DFT results

| Formula | Space group | System | Theory | Remark | ΔE_sub [eV] |
|---|---|---|---|---|---|
| In3NP2 | P3m1 | S substituting for N, 1 in 4 | DFT (r2SCAN) | doubtful | -2.5 |
| K2NiO2 | I4/mmm | H substituting for O, under -1% of biaxial strain in the (001) plane, 1 in 10 | DFT-PBEsol | - | 3.2 |
| MgSiO3 | No. 44 | point defect B_Si (site 1 of 2), 1 in 6 | DFT-PBE | - | 5.0 |
| InN | - | point defect O_N, 1 in 18 | DFT (r2SCAN) | - | -2.5 |
| VCo2Sn | No. 225 | point defect Sb_Sn, 1 in 8 | DFT-PBEsol | - | 0.3 |
| ZrTiN2 | No. 6 | point defect Hf_Ti (site 1 of 3), 1 in 6 | PET-OMat-S (machine-learned potential) | - | -0.2 |
| MgCu4Sn | No. 216 | point defect Al_Mg, 1 in 4 | DFT (r2SCAN) | - | 0.6 |
| rutile GeO2 | No. 136 | point defect In_Ge, 1 in 8 | DFT (LDA) | doubtful: it includes the strain energy of another functional's geometry | 2.6 |
| β-Li3PO4 | - | point defect Na_Li (site 1 of 2), 1 in 12 | DFT (r2SCAN) | doubtful: it includes the strain energy of another functional's geometry | 0.7 |
| Al3GaO6 | No. 8 | point defect H_O (site 3 of 6), 1 in 24 | SevenNet-0 (machine-learned potential) | - | 4.9 |
| LiCa2Tl | No. 225 | point defect Ge_Tl, 1 in 8 | DFT-PBE | doubtful: it includes the strain energy of another functional's geometry | -0.4 |
| SnGe4 | Cm | Sb substituting for Sn (site 2 of 2), 1 in 6 | DFT-PBE | doubtful: it includes the strain energy of another functional's geometry | 0.4 |
| Ti4CN3 | No. 166 | point defect O_C, 1 in 4 | SevenNet-0 (machine-learned potential) | - | -3.8 |
| NbWSe2Te2 | No. 187 | point defect Ta_W, 1 in 4 | r2SCAN+rVV10 | doubtful: it includes the strain energy of another functional's geometry | -0.8 |
| CdZn5S6 | No. 156 | point defect Br_S (site 1 of 6), 1 in 18 | PET-OMAD-S (machine-learned potential) | - | 0.9 |
| LaFe4P12 | No. 204 | point defect As_P, 1 in 24 | MACE-MPA-0 (machine-learned potential) | - | 0.6 |